HfRu2IrO8 in P2/m; rev-vdW-DF2; electronic density of states near the Fermi level (within about 0.4 eV): 0.584 states/eV per atom
Hf5Zr2N7 in No. 12; r2SCAN meta-GGA; electronic density of states near the Fermi level (within about 0.4 eV): 0.289 states/eV per atom
Li3FeCo2O6 in No. 12, neutral missing oxygen atom (next to 1 Co, 2 Fe and 3 Li), 36-atom supercell; DFT (PBEsol); electronic density of states near the Fermi level (within about 0.4 eV): 0.278 states/eV per atom; near-EF spin polarization: -4.83 %; total spin moment per cell: 12.4 μ_B; maximum atom-resolved spin moment: 3.605 μ_B
WMoN2 in No. 156; DFT-LDA; electronic density of states near the Fermi level (within about 0.4 eV): 0.368 states/eV per atom
A15 Mo3Ge, gallium substitutional on germanium, x_Ga = 12.5%; DFT-LDA; electronic density of states near the Fermi level (within about 0.4 eV): 0.506 states/eV per atom
MoSiC2 in P-4m2, neutral Si-on-C antisite, 32-atom cell; DFT (PBEsol); electronic density of states near the Fermi level (within about 0.4 eV): 0.460 states/eV per atom
NbMoN2 in No. 156; DFT (PBE); electronic density of states near the Fermi level (within about 0.4 eV): 0.338 states/eV per atom
WVS2Se2 in No. 156, nitrogen substitutional on sulfur (next to 3 W), 1-in-8 replacement; r2SCAN+D3(BJ); electronic density of states near the Fermi level (within about 0.4 eV): 0.202 states/eV per atom; near-EF spin polarization: -34.87 %; total spin moment per cell: 3.941 μ_B; maximum atom-resolved spin moment: 1.043 μ_B
TaNb3C2N2 in Pmm2; r2SCAN meta-GGA; electronic density of states near the Fermi level (within about 0.4 eV): 0.518 states/eV per atom
Ca2Au2Pb in No. 127; rSCAN; electronic density of states near the Fermi level (within about 0.4 eV): 0.416 states/eV per atom
Ag5Pb2O6 in No. 162, tin substitutional on lead, 1-in-4 replacement; DFT (PBE); electronic density of states near the Fermi level (within about 0.4 eV): 0.126 states/eV per atom
CuRh2S4 in No. 141, neutral missing sulfur atom, 28-atom supercell; DFT (PBEsol) (remark: doubtful); electronic density of states near the Fermi level (within about 0.4 eV): 0.450 states/eV per atom
CrMoN2 in No. 156, carbon substitutional on nitrogen (site 1 of 4), x_C = 25%; WC (remark: doubtful); electronic density of states near the Fermi level (within about 0.4 eV): 0.491 states/eV per atom
B2 LiMg in No. 221; RPBE; electronic density of states near the Fermi level (within about 0.4 eV): 0.426 states/eV per atom
CuZnO2 in No. 156, neutral missing oxygen atom (next to 1 Cu and 3 Zn), 36-atom supercell; DFT-LDA; electronic density of states near the Fermi level (within about 0.4 eV): 0.521 states/eV per atom
YRu2Si2 in No. 139; r2SCAN meta-GGA; electronic density of states near the Fermi level (within about 0.4 eV): 0.461 states/eV per atom